Crystal & Symmetry & Theory & E_f [eV per atom] \\
\hline
CSi2Ge & Pmn21 & PBEsol & 0.23 \\